{"compound": "trigonal PdIrTeO6", "space_group": "P-31c", "system": "neutral Te monovacancy (V_Te), Te-rich chemical potentials", "method": "r²SCAN", "formation energy [eV]": 4.5}
{"compound": "rhombohedral Mg4TeSe3", "space_group": "R3m", "system": "neutral Se monovacancy (V_Se), 3a site (0, 0, 0.06), Se-rich conditions", "method": "r2SCAN+rVV10", "formation energy [eV]": 4.6}
{"compound": "monoclinic Gd3ONSe2", "space_group": "C2/m", "system": "neutral Gd monovacancy (V_Gd), 4i site at (0.04, 0, 0.26), Gd-rich conditions", "method": "r²SCAN", "formation energy [eV]": 9.1}
{"compound": "hexagonal Ca5Ir3O12", "space_group": "P-62m", "system": "neutral Ca monovacancy (V_Ca), Wyckoff position 3f at (0.28, 0, 0), in the Ca-rich limit", "method": "r²SCAN", "formation energy [eV]": 6.5}
{"compound": "orthorhombic SrMg2Pt", "space_group": "Cmcm", "system": "neutral Mg monovacancy (V_Mg), Mg-rich chemical potentials", "method": "r²SCAN", "formation energy [eV]": 1.3}
{"compound": "cubic U3Ni3Sn4", "space_group": "I-43d", "system": "neutral Ni monovacancy (V_Ni), Ni-rich chemical potentials", "method": "r²SCAN", "formation energy [eV]": 1.0}
{"compound": "tetragonal WFe4Pt5", "space_group": "P4/mmm", "system": "neutral Pt monovacancy (V_Pt), Wyckoff position 2h (0.5, 0.5, 0.3), in the Pt-rich limit", "method": "r²SCAN", "formation energy [eV]": 2.2}
{"compound": "rhombohedral tin diselenide", "space_group": "R-3m", "system": "neutral Se monovacancy (V_Se), Se-rich chemical potentials", "method": "r2SCAN+rVV10", "formation energy [eV]": 1.1}